Computed values

With B2GP-PLYP-D3(BJ)//ωB97X-D3(BJ), we obtain for the gas-phase dissociative electron attachment e⁻ + BH(OiPr) → B(OiPr) + H⁻ (remark: not checked against measurements) a thermodynamic threshold (T = 0 K) of 1.87 eV. Calculations on the gas-phase dissociative electron attachment e⁻ + Mo(C4H6)(CO) → Mo(CO)⁻ + 1,3-C4H6 (ligand: butadiene) with PBE0-D3(BJ)//ωB97X-D3(BJ) (remark: not checked against measurements; a ground state's spin is unsure) yield a thermodynamic threshold (T = 0 K) of 2.11 eV. With B2GP-PLYP-D3(BJ)//ωB97X-D3(BJ), we obtain for the gas-phase dissociative electron attachment e⁻ + WEtF5 → WF5⁻ + C2H5 (remark: not checked against measurements) a thermodynamic threshold (T = 0 K) of -0.29 eV. With r²SCAN-D4//ωB97X-D3(BJ), we obtain for the gas-phase dissociative electron attachment e⁻ + SiH2(OMe) → SiH(OMe) + H⁻ (remark: not checked against measurements) a thermodynamic threshold (T = 0 K) of 1.87 eV. Calculations on the appearance of Cl⁺ from gaseous TiCl3(NH3) under electron impact (co-products: TiCl2(NH3) + 2 e⁻) with ωB97M-V//ωB97X-D3(BJ) (remark: not checked against measurements) yield a thermodynamic threshold (T = 0 K) of 17.40 eV. With r²SCAN-D4//ωB97X-D3(BJ), we obtain for the gas-phase ion-pair formation e⁻ + Me-amd → CH3NCNCH3⁺ + CH3⁻ + e⁻ (parent molecule: the neutral radical of the N,N'-dimethylacetamidinato ligand) (remark: not checked against measurements) a thermodynamic threshold (T = 0 K) of 9.64 eV. Calculations on the appearance of H⁺ from gaseous CrH2 under electron impact (co-products: CrH + 2 e⁻) with B2GP-PLYP-D3(BJ)//ωB97X-D3(BJ) (remark: not checked against measurements) yield a thermodynamic threshold (T = 0 K) of 15.52 eV. With ωB97M-V//ωB97X-D3(BJ), we obtain for the gas-phase ion-pair formation e⁻ + LuMe2 → LuMe⁺ + CH3⁻ + e⁻ (remark: not checked against measurements) a thermodynamic threshold (T = 0 K) of 8.60 eV. Calculations on the gas-phase dissociative ionization e⁻ + SnMe(NH2)2 → Sn(NH2)2⁺ + CH3 + 2 e⁻ with PBE0-D3(BJ)//ωB97X-D3(BJ) (remark: not checked against measurements) yield a thermodynamic threshold (T = 0 K) of 9.26 eV. With r²SCAN-D4//ωB97X-D3(BJ), we obtain for the gas-phase ion-pair formation e⁻ + (CF3)2C=CH2 → CF3CCH2⁻ + CF3⁺ + e⁻ (parent molecule: hexafluoroisobutene) (remark: not checked against measurements) a thermodynamic threshold (T = 0 K) of 11.56 eV. With r²SCAN-D4//ωB97X-D3(BJ), we obtain for the gas-phase ion-pair formation e⁻ + PtBr(CO) → PtBr⁻ + CO⁺ + e⁻ (remark: not checked against measurements; includes a large, rough spin-orbit shift) a thermodynamic threshold (T = 0 K) of 14.51 eV. Calculations on the gas-phase dissociative electron attachment e⁻ + MoOCl(OtBu) → MoO(OtBu)⁻ + Cl with ωB97M-V//ωB97X-D3(BJ) (remark: not checked against measurements) yield a thermodynamic threshold (T = 0 K) of 3.31 eV. Calculations on the gas-phase dissociative electron attachment e⁻ + OSiMe3 → Si(O)Me2⁻ + CH3 (parent molecule: trimethylsiloxyl radical) with PBE0-D3(BJ)//ωB97X-D3(BJ) (remark: not checked against measurements) yield a thermodynamic threshold (T = 0 K) of 0.78 eV. Calculations on the gas-phase ion-pair formation e⁻ + TiCl2(NEt2) → TiCl(NEt2)⁺ + Cl⁻ + e⁻ with ωB97M-V//ωB97X-D3(BJ) (remark: not checked against measurements) yield a thermodynamic threshold (T = 0 K) of 7.49 eV. Calculations on the gas-phase electron-impact dissociative ionization e + TaO(NH2)2 → Ta(NH2)2⁺ + O + 2e with B2GP-PLYP-D3(BJ)//ωB97X-D3(BJ) (remark: not checked against measurements; a ground state's spin is unsure) yield a thermodynamic threshold (T = 0 K) of 14.76 eV. Calculations on the gas-phase dissociative ionization e⁻ + IrCp(CO)(SMe2) → IrCp(SMe2)⁺ + CO + 2 e⁻ with B2GP-PLYP-D3(BJ)//ωB97X-D3(BJ) (remark: not checked against measurements) yield a thermodynamic threshold (T = 0 K) of 9.07 eV. With CCSD(T)//ωB97X-D3(BJ), we obtain for the gas-phase dissociative electron attachment e⁻ + MoMe3 → MoMe2⁻ + CH3 (remark: not checked against measurements; a ground state's spin is unsure) a thermodynamic threshold (T = 0 K) of 1.83 eV. Calculations on the gas-phase dissociative ionization e⁻ + MoCl5(NHtBu) → MoCl5⁺ + NHtBu + 2 e⁻ with ωB97M-V//ωB97X-D3(BJ) (remark: not checked against measurements; the neutral has a lower form) yield a thermodynamic threshold (T = 0 K) of 10.65 eV. Calculations on the gas-phase dissociative electron attachment e⁻ + InMe(NHMe) → In(NHMe)⁻ + CH3 with PBE0-D3(BJ)//ωB97X-D3(BJ) (remark: not checked against measurements) yield a thermodynamic threshold (T = 0 K) of 0.66 eV. With B2GP-PLYP-D3(BJ)//ωB97X-D3(BJ), we obtain for dissociative electron attachment to gas-phase TeF2 yielding TeF⁻ + F (remark: not checked against measurements) a thermodynamic threshold (T = 0 K) of 1.51 eV. Calculations on the gas-phase ion-pair formation e⁻ + AsH2(NEtMe) → AsH(NEtMe)⁺ + H⁻ + e⁻ with r²SCAN-D4//ωB97X-D3(BJ) (remark: not checked against measurements) yield a thermodynamic threshold (T = 0 K) of 8.73 eV. Calculations on the gas-phase ion-pair formation e⁻ + MoO(acac)2 → MoO(acac)⁺ + acac⁻ + e⁻ (acac: acetylacetonato) with ωB97M-V//ωB97X-D3(BJ) (remark: not checked against measurements) yield a thermodynamic threshold (T = 0 K) of 8.20 eV. Calculations on the gas-phase ion-pair dissociation e⁻ + InHCl2 → InCl2⁺ + H⁻ + e⁻ with r²SCAN-D4//ωB97X-D3(BJ) (remark: not checked against measurements) yield a thermodynamic threshold (T = 0 K) of 10.29 eV. Calculations on the gas-phase dissociative ionization e⁻ + BMe2Cl → BMeCl⁺ + CH3 + 2 e⁻ with ωB97M-V//ωB97X-D3(BJ) (remark: not checked against measurements) yield a thermodynamic threshold (T = 0 K) of 11.08 eV.